At the SOGGA level, Cu4ScTiZr6 in #107 shows a ΔE_f of -0.11 eV atom⁻¹. At the r2SCAN+SOC level, Ni3In2Ag in P6/mmm shows a V/N of 16.7 A^3/atom. At the PET-OMat-S (machine-learned potential) level, Si2TaW in #38 shows a ΔE_f of -0.21 eV atom⁻¹. At the GGA-PBEsol level, HfSiTa in #46 shows a V/N of 16.9 A^3/atom.